{"compound": "the gas-phase abstraction Ru(CH2CHCH2)2(cod) + CH3 → Ru(cyclo[CH2CH2CHCHCH2CHCHCH])(CH2CHCH2)2 + CH4", "system": "cod: 1,5-cyclooctadiene", "method": "transition-state theory with Eckart tunneling on PW6B95-D3(BJ)//ωB97X-D3(BJ)", "remark": "not checked against measurements", "log10 of the high-pressure-limit rate constant (cm³ molecule⁻¹ s⁻¹) at 100 °C": -15.8, "log10 of the high-pressure-limit rate constant (cm³ molecule⁻¹ s⁻¹) at 200 °C": -15.3, "log10 of the high-pressure-limit rate constant (cm³ molecule⁻¹ s⁻¹) at 300 °C": -14.9, "log10 of the high-pressure-limit rate constant (cm³ molecule⁻¹ s⁻¹) at 400 °C": -14.6}
{"compound": "rhombohedral BaTiO3", "space_group": "R3m", "system": "interstitial Mo", "method": "DD-RSH-CAM", "remark": "a lower state may be missing; a charge may not be stable; the guest may have taken a host atom's site; this method missed its lab check", "highest thermodynamically stable charge state [e]": 6}
{"compound": "amorphous In-Ga-Zn-O (In:Ga:Zn = 2:1:3)", "system": "O atom (bonded to 1 In and 3 Zn; 3.89 Å from the defect) at an O vacancy (charge 0; the missing O was bonded to 1 In, 1 Ga and 1 Zn; nearest metals Ga at 1.7 Å, Zn at 1.7 Å, In at 2.2 Å, In at 3.0 Å and Zn at 3.3 Å)", "method": "r2SCAN meta-GGA", "remark": "not checked against measurements; a learned potential made the glass; with the core hole its sign may differ", "O 1s XPS binding energy shift (initial-state approximation) referenced to the mean of all O sites in the defect-free film [eV]": 0.12, "initial-state O 1s core-level binding energy shift relative to the same atom in the defect-free structure [eV]": 0.06}
{"compound": "amorphous Ga-Zn-O with Ga:Zn = 1:1", "system": "O atom (bonded to 2 Ga and 2 Zn; 3.82 Å from the defect) at an O vacancy holding one H (charge +1; as H on metal; the missing O was bonded to 2 Ga and 1 Zn; nearest metals Ga at 1.8 Å, Ga at 1.9 Å, Zn at 2.6 Å, Zn at 2.9 Å and Ga at 3.3 Å)", "method": "r2SCAN meta-GGA", "remark": "not checked against measurements; a learned potential made the glass; without the cell's charged background, about 0.2 eV higher per unit of positive charge; with the core hole its sign may differ", "O 1s XPS binding energy shift (initial-state approximation) referenced to the mean of all O sites in the defect-free film [eV]": 0.62, "initial-state O 1s core-level binding energy shift relative to the same atom in the defect-free structure [eV]": 0.17}
{"compound": "alpha-Al2O3", "system": "Zr-on-Al substitution paired with a Zn-on-Al substitution, charge -1, spin 1/2, about C1 symmetry, nucleus: Al with 6 O at 1.85 to 2.01 Å, 3.52 Å from the atom with the most spin", "method": "r²SCAN on HSE06 geometries", "remark": "the isotropic part lacks core polarization", "²⁷Al Fermi contact coupling A_iso [MHz]": 24.0, "²⁷Al dipolar hyperfine coupling b (A∥ = a_iso + 2b) [MHz]": 1.35}
{"compound": "elementary step CHCHCCHCHCHCCH* + O* → CHCHCCHCHCHCC* + OH* on Rh(100)", "method": "rev-vdW-DF2", "remark": "not checked against measurements", "energy change of the surface reaction, each species adsorbed on its own [eV]": 0.18}
{"compound": "adsorbate-free β-Si3N4(10-10)", "system": "surface N atom (bonded to 3 Si; 2.0 Å below the adsorbate-free surface's top heavy atom; one of 2 alike) beside intact adsorbed acetic acid, coverage 0.76 per nm²", "method": "r²SCAN on r²SCAN+rVV10 geometries", "remark": "at best metastable, as a reacted form is lower; a bond of the surface opens", "Bader atomic charge q(N) in the electronic ground state [e]": -2.31, "final-state Bader charge of N, including the core-hole charge [e]": -1.74, "range of initial-state N 1s core-level shifts among like atoms (max − min) [eV]": 0.12}
{"compound": "YF3(010)", "system": "reaction YBr* + F* + SiBr4(g) → YBr2* + SiFBr3(g) at a top Y atom (originally bonded to 8 F), 1.66 nm² cell", "method": "HSE06-D3(BJ)//r²SCAN+rVV10", "remark": "not checked against measurements", "energy of reaction for ligand uptake [eV]": -0.50}